1. AlBN$_{2}$, B-site Zn in a sheet, 1 of 8 replaced: LDA unit cell dimension a 2.801 Å, lattice constant b 4.987 Å, thickness excluding van der Waals radii 0.000 Å, average distance from the dopant site to its 3 nearest neighbors 1.851 Å, per-atom area change ΔA/A$_{0}$ 2.813 %
2. rhombohedral diindium trisulfide(11-20) surface (R-3), 12.9 Å thick film: PBE+D3 ionisation energy 6.37 eV
3. monoclinic ordered W$_{0.5}$Mo$_{0.5}$Si$_{2}$(1 0 0) surface (C2/m), 12.2 Å thick film: RPBE (remark: doubtful: it includes the strain energy of another functional's geometry) E$_{surf}$ 2.24 J m⁻²
4. trigonal ordered W$_{0.5}$Mo$_{0.5}$Se$_{1.5}$Te$_{0.5}$ (P3m1), neutral Se vacancy defect (site 5 of 6), vs. pure elements, 36 atoms/cell: MACE-MPA-0 (machine-learned potential) (remark: doubtful: it includes the strain energy of another functional's geometry) ΔE$_{f}$ 2.72 eV